A Zn atom (bonded to 5 O; to 4 O without the defect; 3.77 Å from the defect) at an O vacancy (charge 0; the missing O was bonded to 2 Ga and 1 Zn; nearest metals Zn at 1.4 Å, Ga at 1.6 Å, Ga at 2.6 Å, Ga at 3.2 Å and Zn at 3.5 Å) in amorphous InGaZnO4 generated with a cooling rate of 3 K/ps was studied in r²SCAN (remark: not checked against measurements; a learned potential made the glass; with the core hole its sign may differ), where its initial-state Zn 1s binding-energy shift (relative to its element's mean in the defect-free film) equals -0.43 eV and its initial-state Zn 1s binding-energy shift (relative to the same atom without the defect) equals -0.06 eV.
The band of the Hf-Cl stretch of Cl bonded to Hf (one mode per cell) at the reacting site after the step HfCl4 → HfCl3* + Cl* on adsorbate-free monoclinic HfO2(-111) (cell area 1.3 nm²) was studied in r2SCAN+rVV10 (remark: not checked against measurements; the product may have lower forms), where its infrared intensity (per cell, field normal to the surface) equals 34 km/mol.
A C atom (in C6H16N, which has no bond to the surface; bonded to 2 H, N and C; one of 3 alike) of reacted NEt3 (turned into C6H16N (with H from the slab, with no bond to the surface)) on Ru(0001), with a full layer of H in fcc hollows (coverage 0.99 per nm²) was studied in r2SCAN on r2SCAN+rVV10 geometries (remark: other products may be lower), where its Bader charge of C (ground state) equals 0.31 e.
Within r²SCAN, an O atom (bonded to 3 Ga; 3.16 Å from the defect) at an O vacancy holding one H (charge -1; as H on metal; the missing O was bonded to 2 Ga and 1 Zn; nearest metals Ga at 1.2 Å, Ga at 1.8 Å, Zn at 2.5 Å, Ga at 3.3 Å and Ga at 3.3 Å) in amorphous gallium zinc oxide with an atomic Ga:Zn ratio of 5:1 (remark: not checked against measurements; a learned potential made the glass; metals trap two of the electrons, and in HSE06 such forms are almost never as stable as charge +1; without the cell's charged background, about 0.2 eV higher per unit of positive charge; with the core hole its sign may differ) is found to have an initial-state O 1s binding-energy shift (relative to its element's mean in the defect-free film) of -0.55 eV and an initial-state O 1s binding-energy shift (relative to the same atom without the defect) of -0.20 eV.
the reaction Mo(C2H4)Cp2Cl* → MoCp2Cl* + C2H4* on Mo(110) was studied in rev-vdW-DF2 (remark: this method puts whole depositions too far uphill), where its reaction energy (each species adsorbed separately) equals -0.04 eV.
Within optB88-vdW//rev-vdW-DF2, CH2CNH* ⟶ CH2CN* + H* at the Ni-terminated (100) facet of δ-phase Ni2Si (lattice constants b < a < c) (remark: the same calculation in rev-vdW-DF2 missed its lab check) is found to have an activation barrier from the adsorbed reactant of 1.14 eV and an energy of the transition state relative to the gas-phase reactant of -0.81 eV.
the gas-phase dissociation RuCl2(CO)4⁻ (in loosely held pieces) → RuCl2(CO)3⁻ + CO was studied in ωB97M-V//ωB97X-D3(BJ) (remark: not checked against measurements), where its dissociation energy at 0 K equals 0.12 eV.
Within ωB97M(2)//PBE0-D3(BJ), the gas-phase reaction Ir(acac)(cod) → Ir(acac) + cod (acac: acetylacetonate, cod: 1,5-cyclooctadiene) (remark: not checked against measurements) is found to have a reaction enthalpy at 298 K of 515.3 kJ/mol.
The etch step (*Si)2SiCl2 + Cl(g) → (*Si)SiCl3 + *Si• (Cl• breaking the Si-Si back bond; once the site has reacted with 1 HCl) on Si(111) with every top Si atom bearing a single H (1.15 nm² surface cell) was studied in RPBE//r2SCAN+rVV10 (remark: not checked against measurements; the path was followed in a higher electronic state; without the halogen atom's spin-orbit coupling), where its reaction energy (from the separated reactants to the product) equals -1.41 eV.
Within scalar-relativistic r2SCAN, a pair of neutral Ar and Y atoms in vacuum (lowest-lying state found, central collision (b = 0), energy in the centre-of-mass frame) (remark: not checked against measurements) is found to have a distance of closest approach (at 1000 eV) of 0.546 Å and a distance of closest approach (at 3000 eV) of 0.3733 Å.
The band of the symmetric Si-C stretch of CH3 bonded to Si (mixed with the motion of the slab's own bonds; one mode per cell) at the reacting site before the step O-H* + O-SiMe2(NMe2)* → (O)2SiMe2* + HNMe2 (earlier: SiMe2(NMe2)2 binds at O-H and loses NMe2 as HNMe2) on amorphous SiO2 with 4.1 OH per nm² (1.5 nm² cell) was studied in GGA-PBEsol (remark: such values missed their lab check in r2SCAN+rVV10; one small patch, and a learned potential made the glass; less sure, as it couples to atoms that were held), where its harmonic wavenumber equals 698 cm-1.
A vacancy of Ge in rutile GeO2 (P42/mnm) (charge -1, spin 1/2, about Cs symmetry, nucleus: Ge with 6 O at 1.77 to 1.96 Å, 3.48 Å from the atom with the most spin, mean of 2 alike) was studied in PBEsol on HSE06 geometries (remark: the state is in doubt), where its quadrupole coupling eQVzz/h of ⁷³Ge equals 42.4 MHz and its net spin on the atom (in its Voronoi cell) equals 0.002 electrons.